Simulation summary

1. Ni(111) + adatom, reaction Ni* + 2 HCl(g) + TMEDA(g) → NiCl2(TMEDA)(g) + H2(g) (TMEDA = tetramethylethylenediamine) at the added Ni atom (originally bonded to 3 Ni), periodic surface cell, 1.30 nm² in area: r2SCAN+rVV10 (remark: not checked against measurements) overall ΔE per removed atom -2.71 eV
2. bulk MnCl2 [R-3m], etch reaction MnCl2(s) + SMe2(g) → MnCl2(SMe2)(g): rev-vdW-DF2//r2SCAN+rVV10 (remark: only r2SCAN+rVV10 has a lab check's verdict) overall ΔE per removed atom 1.02 eV
3. GaF3(01-12) surface at a six-coordinate site, reaction Ga* + 3 F* + 2 C2H6(g) → Ga vacancy + GaF(C2H5)2(g) + 2 HF(g) at a top Ga atom (originally bonded to 6 F), periodic surface cell, 2.01 nm² in area: ωB97M-V//r2SCAN+rVV10 (remark: r2SCAN+rVV10 missed its lab check on which materials etch) overall ΔE per removed atom 6.01 eV
4. crystalline SnF4 [I4/mmm], etch reaction SnF4(s) + 2 CH3SH(g) → SnF2(SCH3)2(g) + 2 HF(g): ωB97M-V//r2SCAN+rVV10 (remark: only r2SCAN+rVV10 has a lab check's verdict) overall ΔE per removed atom 1.41 eV
5. (-111) facet of HfF4, reaction Hf* + 4 F* + 3 Hhfac(g) → Hf vacancy + HfF(hfac)3(g) + 3 HF(g) at a top Hf atom (originally bonded to 6 F), periodic surface cell, 1.78 nm² in area: ωB97M-V//r2SCAN+rVV10 (remark: r2SCAN+rVV10 missed its lab check on which materials etch) overall ΔE per removed atom 2.19 eV
6. Cl-terminated (-111) surface of monoclinic HfO2 with 9.2 Cl atoms per nm², reaction Hf* + 4 Cl* + 2 SMe2(g) → Hf vacancy + HfCl4(SMe2)2(g) at a top Hf atom (originally bonded to 4 O and 3 Cl), periodic surface cell, 1.31 nm² in area: RPBE//r2SCAN+rVV10 (remark: not checked against measurements; includes the strain of a crowded layer; may include a rearrangement of the surface) overall ΔE per removed atom -2.93 eV
7. bare NiO(100), reaction Ni* + 2 HCl(g) + 2 pyridine(g) → Ni vacancy holding 2 H + NiCl2(py)2(g) (py = pyridine) at a top Ni atom (originally bonded to 5 O), 1.38 nm² cell: HSE06-D3(BJ)//r2SCAN+rVV10 (remark: not checked against measurements; a structure isn't fully relaxed; another spin state is close in energy) overall ΔE per removed atom -1.92 eV
8. (100) facet of LiF, reaction Li* + F* + DME(g) → Li vacancy + LiF(DME)(g) (DME = 1,2-dimethoxyethane) at a top Li atom (originally bonded to 5 F), periodic surface cell, 1.18 nm² in area: RPBE//r2SCAN+rVV10 (remark: not checked against measurements) overall ΔE per removed atom 2.40 eV
9. 6-coordinate surface site on α-AlF3(01-12), reaction Al* + 3 F* + Sn(acac)2(g) → Al vacancy + AlF2(acac)(g) + SnF(acac)(g) at a top Al atom (originally bonded to 6 F), periodic surface cell, 1.92 nm² in area: HSE06-D3(BJ)//r2SCAN+rVV10 (remark: r2SCAN+rVV10 missed its lab check on which materials etch) overall ΔE per removed atom 3.88 eV
10. pristine MgO(100) surface, reaction Mg* + 2 HCl(g) + en(g) → Mg vacancy holding 2 H + MgCl2(en)(g) (en = ethylenediamine) at a top Mg atom (originally bonded to 5 O), periodic surface cell, 1.41 nm² in area: rev-vdW-DF2//r2SCAN+rVV10 (remark: not checked against measurements) overall ΔE per removed atom -1.07 eV
11. fluorinated (-111) surface of monoclinic ZrO2 with 18.0 F atoms per nm², reaction Zr* + 4 F* + 2 PMe3(g) → Zr vacancy + ZrF4(PMe3)2(g) at a top Zr atom (originally bonded to 6 F; already out on the surface, 6.4 Å from its lattice site), rebuilt surface, 1.33 nm² simulation cell: r2SCAN+rVV10 (remark: not checked against measurements; the surface has many rebuilt forms, and lower ones may exist; the surface is metastable, as it has a lower form) overall ΔE per removed atom 0.87 eV
12. bulk CuCl [F-43m], etch reaction CuCl(s) + 2 NMe3(g) → CuCl(NMe3)2(g): ωB97M-V//r2SCAN+rVV10 (remark: only r2SCAN+rVV10 has a lab check's verdict) overall ΔE per removed atom 0.08 eV